First-principles data

compound	case	functional	remark	result
low-cristobalite SiO2(101) carrying 4.9 single (Q³) SiOH groups per 100 Å²	reaction OH* + EtOH → OEt* + H2O (surface group's replacement), 1.63 nm² supercell	transition-state theory on r2SCAN+rVV10	not checked against measurements	log10 k for the surface reaction of the adsorbed reactant (k in s⁻¹, 300 °C) 0.0; log10 k for the surface reaction of the adsorbed reactant (k in s⁻¹, 400 °C) 1.8
Si(100)-(2×1), with one OH and one H on each dimer, and every OH on the same side of the row	etch step (*Si)2(*SiH)Si(OH) + HF(g) + HF(g) → (*Si)2SiF(OH) + *SiH2 + HF(g) (HF breaking the Si-Si dimer bond, with a second HF as the proton's relay), 1.18 nm² cell	transition-state theory on RPBE//r2SCAN+rVV10	r2SCAN+rVV10 missed its lab check on barriers; a higher saddle may lie on the way; the surface is metastable, as it has a lower form	log10 k (k in s⁻¹) at 25 °C, starting from the adsorbed state -14.6; log10 k (k in s⁻¹) at 250 °C, starting from the adsorbed state -2.4; log10 k (k in s⁻¹) at 600 °C, starting from the adsorbed state 4.1
NH2/NH-terminated β-Si3N4(0001) (6.0 and 6.0 nm⁻², respectively)	reaction N-H* + Al(OiPr)3 → N-Al(OiPr)2* + iPrOH (first ligand exchange), 1.50 nm² supercell	transition-state theory on HSE06-D3(BJ)//r2SCAN+rVV10	r2SCAN+rVV10 missed its lab check on barriers; the products lie above the transition state	log10 k for the surface reaction of the adsorbed reactant (k in s⁻¹, 100 °C) -1.5; log10 k for the surface reaction of the adsorbed reactant (k in s⁻¹, 200 °C) 1.6; log10 k for the surface reaction of the adsorbed reactant (k in s⁻¹, 300 °C) 3.6; log10 k for the surface reaction of the adsorbed reactant (k in s⁻¹, 400 °C) 5.1
hydroxylated Al2O3(0001) (α phase) with 5.1 terminal OH and 5.1 bridging OH per square nanometre	reaction O-H* + SiH3(NiPr2) → O-SiH3* + HNiPr2 (first ligand exchange), 1.37 nm² surface cell	transition-state theory on HSE06-D3(BJ)//r2SCAN+rVV10	r2SCAN+rVV10 missed its lab check on barriers	log10 k (s⁻¹) for barrier crossing from the adsorbed state, 100 °C 3.6; log10 k (s⁻¹) for barrier crossing from the adsorbed state, 200 °C 5.5; log10 k (s⁻¹) for barrier crossing from the adsorbed state, 300 °C 6.8; log10 k (s⁻¹) for barrier crossing from the adsorbed state, 400 °C 7.6
Ge(100)-(2×1):H with one H per dimer atom	etch step (*Ge)2(*GeH)Ge(OH) + H2O(g) + H2O(g) → (*Ge)(*GeH)Ge(OH)2 + *GeH + H2O(g) (H2O breaking the Ge-Ge back bond, with a second H2O as the proton's relay), 1.28 nm² surface cell	transition-state theory on HSE06-D3(BJ)//r2SCAN+rVV10	r2SCAN+rVV10 missed its lab check on barriers	log₁₀ of the surface reaction rate constant k (s⁻¹) from the adsorbed state at 25 °C -20.8; log₁₀ of the surface reaction rate constant k (s⁻¹) from the adsorbed state at 250 °C -7.0; log₁₀ of the surface reaction rate constant k (s⁻¹) from the adsorbed state at 600 °C 0.4